DFT results

Crystal; Symmetry; System; Method; Remark; Result
CoRhSbAs3; P2_1/c, #14; no spin; r2SCAN+rVV10; -; atomic volume 17.4 Å³/atom
TiAu2; I4/mmm, #139; -; PBEsol+DMFT at 600 K with a fixed double counting; -; magnetic-ion share of the DMFT DOS at the gap edge where that share is smaller (0 if gapless or if a wide band sets the gap) 0.00 %
NaBaTi5OsO14; R3m; -; r2SCAN+U; -; calculated minimum direct energy gap 0.76 eV
Al2RuVO6; R3, #146; -; r2SCAN+U; -; E_f -2.58 eV per atom
NaPb3PmO5; P-1; -; r²SCAN; -; atomic volume 19.9 Å³/atom
BeGaAsTe; R3m, #160; no spin; HSE06; -; atomic volume 22.9 Å³/atom
YCoZn4; P-6m2, #187; -; r²SCAN; -; "shear modulus 55 GPa; E 140 GPa"
Cd2BeO3; Pca2_1, #29; -; r²SCAN; -; E_f -1.78 eV per atom
Sc(AsF6)F2; P-1; -; r²SCAN; -; E_f -3.05 eV per atom
TiTaMn6; Fm-3m; -; r²SCAN; -; "max. atomic moment 3.24 Bohr magnetons; net magnetization 1.68 T; magnitude of the spin polarization at the Fermi level 92 %"
GeBN2Cl; Cmcm; -; r2SCAN+rVV10; -; "crystallographic density D_x 2.73 g/cc; energy relative to competing phases 253 meV/atom; cohesive energy per atom 4.94 eV per atom"
GaCrMoTe4; P3m1, #156; -; r2SCAN+rVV10; the magnetic order is undecided; "max. atomic moment 3.87 Bohr magnetons; net magnetization 0.21 T; magnitude of the spin polarization at the Fermi level 82 %; energy of the lowest non-ferromagnetic order relative to the ferromagnetic state 0.0 meV per magnetic atom"